Calculated properties

1. a single Bi adatom at a close-packed step of V(110): DFT (PBEsol) (remark: the adatom is metastable, as it's lower once it enters or rearranges the surface) distance to the nearest V atom at the step's foot 2.76 Å, Bader charge at the step's foot -0.59 e, Hirshfeld local magnetic moment magnitude at the bottom of the step 0.00 μB